formula & symmetry & theory & result \\
\hline
TaRh$_{2}$ & I4$_{1}$/amd, #141 & r2SCAN & N(E$_{F}$) with SOC 0.46 per eV per atom; cohesive energy with SOC 6.64 eV/atom \\
Co$_{5}$RhTe$_{12}$ & C2/m, #12 & r2SCAN+rVV10 & ρλ product along the least favorable axis 95.4 ×10⁻¹⁶ Ω m² \\
Ti$_{3}$Mn$_{3}$Ge$_{2}$Si & P$\bar{6}$2m, #189 & r2SCAN & Bader volume averaged over Ti sites 11.0 Å3; Bader volume averaged over Mn sites 13.5 Å3; Bader volume averaged over Ge sites 21.2 Å3; Bader volume averaged over Si sites 17.8 Å3 \\
TaFe$_{4}$In & F$\bar{4}$3m, #216 & r2SCAN & ⟨q$_{Bader}$⟩(Ta) 0.88 e; ⟨q$_{Bader}$⟩(Fe) -0.26 e; ⟨q$_{Bader}$⟩(In) 0.16 e \\
Mg30NiTiO32 & P4/mmm & r2SCAN+U & V$_{zz}$(Ni) -23.5 ×10²¹ V/m²; asymmetry parameter η of the Ni EFG tensor 0.00; size of the Ni NMR quadrupolar coupling C$_{Q}$ 92.1 MHz; highest Ni NQR frequency 46.0 MHz; V$_{zz}$(Ti) -0.73 ×10²¹ V/m²; asymmetry parameter η of the Ti EFG tensor 0.00 \\
ScHf2Rh2 & Cmcm & r2SCAN & C$_{abs}$/V of a small sphere in water (400–700 nm) 19 μm²/μm³; C$_{abs}$/V of a small sphere in water (700–1350 nm) 5.2 μm²/μm³ \\
TaMn & Pm$\bar{3}$m, #221 & r2SCAN & C$_{abs}$/V of a small sphere in water (400–700 nm) 6.6 μm²/μm³; C$_{abs}$/V of a small sphere in water (700–1350 nm) 1.8 μm²/μm³ \\
Na2Sc2NpS6 & C2/m & r2SCAN & Sc 3d electron count per atom (filled states) 1.6; Np 6d electron count per atom (filled states) 2.4; Np 5f electron count per atom (filled states) 3.9; neptunium 5f band centre (filled states only, valence band top at zero) -0.53 eV; S 3p electron count per atom (filled states) 4.8; sulfur 3p band centre (filled states only, valence band top at zero) -2.05 eV \\